Calculated properties

When the gas-phase ligand exchange Hf(N(CH3)2)3Cp + SiH2Cl2 → Hf(N(CH3)2)2CpCl + SiH2ClN(CH3)2 is calculated with ωB97X-D3(BJ), the Hf-N distance (reacting bond in the first reactant) is 2.05 Å, the Hf-N Mayer bond order (reacting bond in the first reactant) is 1.04, the Hirshfeld charge on the Hf in the first reactant is 0.63 e, the Si-Cl distance (reacting bond in the second reactant) is 2.04 Å, the Si-Cl Mayer bond order (reacting bond in the second reactant) is 1.18 and the Hirshfeld charge on the Si in the second reactant is 0.35 e.
When the gas-phase reaction Hf(CH3)2Cp2 + Si(NH2)4 → Hf(CH3)2(NH2)Cp + Si(NH2)3(cyclo[CHCHCHCHCH]) (second reactant: a molecular model of an amino group; surface modeled: silicon nitride) is calculated with ωB97X-D3(BJ), the Hf-N distance (new bond in the first product) is 2.04 Å, the Hf-N Mayer bond order (new bond in the first product) is 1.13, the Hirshfeld charge on the Hf in the first product is 0.65 e, the Si-C distance (new bond in the second product) is 1.91 Å, the Si-C Mayer bond order (new bond in the second product) is 0.92 and the Hirshfeld charge on the Si in the second product is 0.45 e.
We ran ωB97X-D3(BJ) on an intermediate of the gas-phase silylation Hf(N(CH3)2)4 + SiH2Cl2 → Hf(N(CH3)2)3(SiHCl2) + HN(CH3)2 (total spin 0, its only reacting bonds being the reactant-side Hf-N and the product-side H-N) and found that its Hf-N distance (bond that the reaction breaks) is 2.45 Å, its Hf-N Mayer bond order (bond that the reaction breaks) is 0.35, its H-Si distance (bond that the reaction breaks) is 3.05 Å, its H-Si Mayer bond order (bond that the reaction breaks) is 0.00, its Hf-Si distance (bond that the reaction forms) is 3.24 Å and its Hf-Si Mayer bond order (bond that the reaction forms) is 0.19.